First-principles data

compound	space group	method	remark	result
tetragonal WNb2HfO10	P4mm, tetragonal	DFT-LDA	doubtful	hole mass (harmonic mean over directions) 0.604 m_e
tetragonal Al7PSb6	I-4m2, tetragonal	DFT-LDA	-	hole mass (harmonic mean over directions) 0.193 m_e
trigonal ZnPb2I6	P-31m, trigonal	SCAN+rVV10	-	hole mass (harmonic mean over directions) 0.635 m_e
tetragonal BaCsSb	P4/nmm, tetragonal	optB88-vdW	-	hole mass (harmonic mean over directions) 0.935 m_e
monoclinic NbTaAu2Ag4Se7S	Pm, monoclinic	r2SCAN meta-GGA	-	hole mass (harmonic mean over directions) 0.581 m_e; highest zone-centre vibration of the computed cell 377.4 cm⁻¹; energy of mixing from Ag4Au2TaNbS8 and Ag4Au2TaNbSe8 in the P-4m2 structure -2.344 meV/atom
SrPdO3	P63mc	DFT (PBEsol)	-	hole mass (harmonic mean over directions) 2.344 m_e; shear modulus (Hill average) 18.78 GPa; Young's modulus (Hill average) 51.71 GPa; elastic constant C11 114.7 GPa; elastic constant C12 36.11 GPa
cubic Al8P7As	F-43m, cubic	DFT-LDA	-	hole mass (harmonic mean over directions) 0.316 m_e
orthorhombic AuAgY2Sr2Se6	Amm2, orthorhombic	r2SCAN+SOC	-	hole mass (harmonic mean over directions) 0.427 m_e; energy of mixing from SrYAgSe3 and SrYAuSe3 in the Cmcm structure -0.602 meV/atom
LiSr2NS	P4/mmm	DFT (PBEsol)	doubtful: the gap is so narrow that the bands may be inverted	hole mass (harmonic mean over directions) 0.739 m_e
orthorhombic NaRb3I4	Cmmm, orthorhombic	TASK	-	hole mass (harmonic mean over directions) 1.476 m_e
cubic AuZrMgLi	F-43m, cubic	DFT (PBEsol)	-	hole mass (harmonic mean over directions) 0.260 m_e; shear modulus (Hill average) 58.55 GPa; Young's modulus (Hill average) 145.5 GPa; elastic constant C11 142.2 GPa; elastic constant C12 70.21 GPa
tetragonal InCuSiSe4	I-4, tetragonal	DFT-LDA	doubtful	hole mass (harmonic mean over directions) 0.315 m_e